[PET-OMat-S (machine-learned potential)] TiSi2-type TiGe2, biaxial ε∥ = +1%, (100) plane: strain-induced change in total energy = 2.641 meV/atom, mean in-plane stress σ∥ (positive = tensile) = 2.594 GPa
[r2SCAN] K2HfH6 [P-62m], biaxial ε∥ = +1.5%, (0001) plane: strain-induced change in total energy = 1.606 meV/atom, mean in-plane stress σ∥ (positive = tensile) = 1.330 GPa